{"compound": "SrLaGa3", "space_group": "Cmcm", "system": "(110) surface, ending in La over Sr", "method": "r²SCAN", "surface energy γ [J/m^2]": 1.06}
{"compound": "AgFe(SeO3)2(100)", "space_group": "Pna21, #33", "system": "outermost layer O, subsurface O, Se, O and Ag", "method": "r²SCAN+U", "surface energy γ [J/m^2]": 0.79}
{"compound": "BaBiBS4(100)", "space_group": "C2/m, #12", "system": "outermost layer S, subsurface Bi", "method": "r²SCAN", "surface energy γ [J/m^2]": 0.14}
{"compound": "SrSi2O5(110)", "space_group": "Cmce, #64", "system": "outermost layer a half layer of Si2O4, subsurface SrSiO3, SrSiO3 and Si2O4", "method": "r²SCAN", "surface energy γ [J/m^2]": 1.07}
{"compound": "HfTi2Mn", "space_group": "Immm", "system": "(001) surface, ending in Ti over HfMn", "method": "r²SCAN", "surface energy γ [J/m^2]": 2.36}
{"compound": "antimony(III) phosphate(001)", "space_group": "P21/m, #11", "system": "outermost layer Sb, subsurface 2 O", "method": "r²SCAN+rVV10", "surface energy γ [J/m^2]": 0.29}
{"compound": "rubidium vanadium bromide RbVBr3", "space_group": "P63cm, #185", "system": "(10-10) facet, outermost layer a half layer of Br, subsurface RbVBr", "method": "r²SCAN+U+rVV10", "surface energy γ [J/m^2]": 0.25}
{"compound": "wurtzite-derived Mg2SbN3", "space_group": "Cmc21", "system": "(110) surface, ending in MgSbN2 over MgN", "method": "r²SCAN", "surface energy γ [J/m^2]": 1.76}